DFT results

With PBEsol, we obtain for RuNiAl12 (space group Amm2, no. 38) a D(E) averaged from about 0.4 eV below to about 0.4 eV above EF of 0.393 states/eV per atom.
With PBEsol, we obtain for Zn3SeTe2 (space group Cc, no. 9) an enthalpy of formation of -0.48 eV/atom.
Calculations on an isolated sheet of indium monosulfide (space group R-3m, no. 166) (number of layers: 2) with OFR2 yield an electron affinity of 4.54 eV.
With r²SCAN+rVV10, we obtain for F substituting for S in a sheet of In2TeS (1 in 9) (remark: doubtful) a net μ_spin per cell of 0.500 Bohr magnetons and a largest atomic spin magnetic moment of 0.024 Bohr magnetons.
With HSE12, we obtain for La2ZnVO6(11-20) surface (space group R-3, no. 148) (11.1 Å thin film) (remark: doubtful: this k-mesh is coarse for a metal) an E_vac − E_VBM of 6.21 eV.
With HSE06+D3(BJ), we obtain for Ta2Mo3S5Se5 (space group Cm, no. 8) (remark: doubtful: it includes the strain energy of another functional's geometry) an enthalpy of formation of -0.96 eV/atom.
Calculations on the (100) surface of Ca2AlF8 (space group C2/m) (4.4 Å film) with r2SCAN yield an average nearest-neighbor distance of 1.963 Å, a film thickness (nucleus to nucleus) of 2.474 Å and a minimum nearest-neighbour distance of 1.792 Å.
Calculations on a neutral W-on-Ta antisite (next to 7 Ta and 1 W) in Ta5W2 (space group R-3m) (28-atom cell) with r2SCAN yield an average outward displacement of the defect's nearest neighbors of -0.033 Å and a maximum host-atom displacement of 0.051 Å.
Calculations on CoPdAs6 (space group C2/m, no. 12) with HSE06 (remark: doubtful: it includes the strain energy of another functional's geometry) yield an enthalpy of formation of -0.26 eV/atom.
Calculations on SrGa6 (space group P4/mmm, no. 123) with r²SCAN-L yield a calculated bandgap energy of 0.00 eV.
Calculations on the neutral Te vacancy (V_{Te}) in AgNiTe2 (space group R-3m, no. 166) (calculated in a cell of 28 atoms) with r²SCAN+rVV10 yield a D(E) averaged from about 0.4 eV below to about 0.4 eV above EF of 0.516 states/eV per atom.
Calculations on an Ir dopant on a Ti site (Ir_{Ti}) in karrooite (magnesium dititanate) (1 of 12 replaced) with PBEsol yield a substitution energy of 8.47 eV.
Calculations on Rb2PdH4 (space group I4/mmm, no. 139) with AM05 (remark: doubtful: it includes the strain energy of another functional's geometry) yield an enthalpy of formation of -0.35 eV/atom.
Calculations on NbRuIr2 (space group P4/mmm, no. 123) with r2SCAN yield a cell parameter a of 3.880 Å and a c of 3.907 Å.
With LDA, we obtain for Hg3ZnSe4(100) surface (space group I-42m, no. 121) (9.0 Å thin film) (remark: doubtful: it includes the strain energy of another functional's geometry) a γ_surf of 0.78 J/m^2.
With r2SCAN, we obtain for Li3BrI2(100) surface (space group Imm2, no. 44) (10.9 Å thin film) an E_vac − E_VBM of 6.85 eV.
With PBEsol, we obtain for Pd8AuSn2 (space group P-1) a D(E) averaged from about 0.4 eV below to about 0.4 eV above EF of 0.510 states/eV per atom.
Calculations on Se substituting for S in La6SbTe3S2 (space group C2/m) (1 in 6) with r²SCAN+D4 yield a substitution energy of 0.39 eV.
With r2SCAN, we obtain for neutral Cu on the Se site (Cu_{Se}) in SrScCuSeTe2 (space group Cmcm, no. 63) (calculated in a cell of 36 atoms) a calculated largest gap near EF of 0.786 eV and a calculated energy separation between the highest filled and lowest empty states of 0.000 eV.
Calculations on HfTiSi2O8 (space group C222, no. 21) with r²SCAN+D3(BJ)-ATM yield a calculated largest gap near EF of 2.822 eV and a calculated energy separation between the highest filled and lowest empty states of 2.822 eV.
With PBEsol, we obtain for CaPbSn2Te2S2 (space group Imma, no. 74) a volume per atom of 28.5 Å³ per atom.
Calculations on NbRu2NiAl2(010) surface (space group Amm2, no. 38) (4.2 Å thin film) with r²SCAN+rVV10 yield a D(E) averaged from about 0.2 eV below to about 0.2 eV above EF of 0.680 states/eV per atom.
Calculations on NaPrO2 (space group I4_1/amd, no. 141) with r2SCAN yield a largest atomic spin magnetic moment of 1.856 Bohr magnetons.
Calculations on CsYMnBr6(11-20) surface (space group P312, no. 149) (10.5 Å thin film) with HSE06 yield an electron affinity of 2.49 eV.
Calculations on Zr4ZnIn(110) surface (space group C2/m, no. 12) (14.5 Å thin film) with BEEF-vdW yield a calculated bandgap energy of 0.00 eV.
Calculations on the neutral Ru vacancy (V_{Ru}) in Cs2RuCl5Br (space group I4mm, no. 107) (36-atom simulation cell, with respect to the elemental phases) with PBEsol yield an E_form of 3.25 eV.
Calculations on a neutral Fr vacancy in FrLuO2 (space group P63/mmc) (32-atom cell) with rMS-RPBEl (remark: doubtful: the moment doesn't fit the electron count, so bands are partly filled on this k-mesh) yield a net μ_spin per cell of 0.890 Bohr magnetons and a largest atomic spin magnetic moment of 0.055 Bohr magnetons.
Calculations on Ti3Fe (space group Pm-3n, no. 223) with PBEsol yield a D(E) averaged from about 0.4 eV below to about 0.4 eV above EF of 1.615 states/eV per atom.
With r2SCAN, we obtain for a Bi dopant on a Sb site (Bi_{Sb}) (8-fold site) in Nb2AlSb3 (space group P-4m2, no. 115) (1 of 24 replaced) a cell parameter a of 3.840 Å, a c of 8.373 Å, an average distance from the dopant site to its 8 nearest neighbors of 2.826 Å and a relative change in volume per atom of 0.429 %.
With r²SCAN+SOC, we obtain for MgCdHg2Te4(11-20) surface (space group R3m, no. 160) (11.5 Å thin film) (remark: doubtful: it includes the strain energy of another functional's geometry) a γ_surf of 0.24 J/m^2.
With HSE06, we obtain for neutral Nb on the Au site (Nb_{Au}) in Nb5Au2 (space group I4/mmm, no. 139) (calculated in a cell of 35 atoms) a D(E) averaged from about 0.4 eV below to about 0.4 eV above EF of 0.725 states/eV per atom.
Calculations on picotpaulite (Fe2TlS3) with WC yield a D(E) averaged from about 0.4 eV below to about 0.4 eV above EF of 0.603 states/eV per atom.